With PET-OMat-S (machine-learned potential), we obtain for PdIrTi₂Si₄ (Pm, No. 6) a lowest optical phonon at the zone centre (negative if imaginary) of 71.72 cm⁻¹.

With SevenNet-l3i5 (machine-learned potential), we obtain for Hf3TiO8 (Cmmm) (on the lattice of Hf3ZrO8) a lowest optical phonon at the zone centre (negative if imaginary) of -260.2 cm⁻¹.

With WC, we obtain for Mg2Lu (P63/mmc) a lowest optical phonon at the zone centre (negative if imaginary) of 33.73 cm⁻¹.

Calculations on NiRu₅ (P-6m2, No. 187) with MACE-MPA-0 (machine-learned potential) yield a lowest optical phonon at the zone centre (negative if imaginary) of 81.61 cm⁻¹.

Calculations on BaCaCu2O4 (Amm2) with MACE-MPA-0 (machine-learned potential) yield a lowest optical phonon at the zone centre (negative if imaginary) of -136.7 cm⁻¹.

With PET-OMAD-S (machine-learned potential), we obtain for AlInPAs (P3m1, No. 156) a lowest optical phonon at the zone centre (negative if imaginary) of 62.30 cm⁻¹.

Calculations on a sheet of SnSe (on the lattice of GeSe) with PW91 yield a lowest optical phonon at the zone centre (negative if imaginary) of -48.32 cm⁻¹.

With PET-MAD-S 1.6 (machine-learned potential), we obtain for GaInPAs (P3m1, No. 156) a lowest optical phonon at the zone centre (negative if imaginary) of 59.54 cm⁻¹.

With PBEsol, we obtain for AlBN₂ (Cm, No. 8) (ε_biax = -1.6% in the (100) plane) a lowest optical phonon at the zone centre (negative if imaginary) of 235.2 cm⁻¹ and a mean electronic relative permittivity of 4.938.

Calculations on W₂Ti (Fmmm, No. 69) with r²SCAN yield a lowest optical phonon at the zone centre (negative if imaginary) of 122.4 cm⁻¹.

Calculations on tausonite (TiSrO₃) with LDA (remark: doubtful) yield a lowest optical phonon at the zone centre (negative if imaginary) of -36.82 cm⁻¹.

Calculations on α-AlLiO₂ (R-3m, No. 166) (under biaxial strain of +1.5% in the (0001) plane, other dimensions fixed) with PBEsol yield a lowest optical phonon at the zone centre (negative if imaginary) of 238.8 cm⁻¹, a mean electronic relative permittivity of 3.138, a long-wavelength refractive index (mean over directions) of 1.771 and a birefringence (extraordinary less ordinary index) of -0.062. As measured, unstrained AlLiO2 (phase not stated) has a refractive index of 1.6038 (at 589 nm, least principal value).